Calculated properties

r2SCAN+rVV10 predicts that La5CoSb2 [Pbam] has a volume of 30 Å³/atom.
r2SCAN meta-GGA gives TbRu2CP [Cmcm] a Tb 5d electron count per atom (filled states) of 2.1, a Ru 4d electron count per atom (filled states) of 7.2, a Ru 4d-band center vs. EF (occupied states) of -3.31 eV, a C 2p electron count per atom (filled states) of 3.0, a C 2p-band center vs. EF (occupied states) of -4.65 eV and a P 3p electron count per atom (filled states) of 3.5.
r2SCAN+U gives CsMo4O4(P3O10)(P2O7)2 [P-1] an average atomic basin volume of cesium from Bader analysis of 37.7 Å^3, an average atomic basin volume of molybdenum from Bader analysis of 9.8 Å^3, an average atomic basin volume of phosphorus from Bader analysis of 2.8 Å^3 and an average atomic basin volume of oxygen from Bader analysis of 16.5 Å^3.
r2SCAN meta-GGA gives Ba2Pd6BAs [R-3m] a K0 of 96 GPa.
r2SCAN shifted to the HSE06 gap gives Ba3Bi2PuO9 [P-3m1] a no(589 nm) of 2.65 and a refractive index along the c axis at 589 nm of 2.73.
r2SCAN+rVV10 predicts that C32H40Cl4N2Pd [P-1] has an enthalpy of formation of -0.1 eV/atom.
r2SCAN meta-GGA gives TiRuPdAl [P4mm] an EFG tensor eigenvalue Vzz for Ti of 1.56 ×10²¹ V/m², a titanium electric field gradient (EFG) asymmetry parameter of 0.00, a magnitude of e²qQ/h at the Ti site of 9.34 MHz, a highest Ti NQR frequency of 2.00 MHz, an EFG tensor eigenvalue Vzz for Ru of -2.14 ×10²¹ V/m² and a ruthenium electric field gradient (EFG) asymmetry parameter of 0.00.
r2SCAN meta-GGA predicts that Rh4Ir3Zn [C2/m] has a K0 of 290 GPa.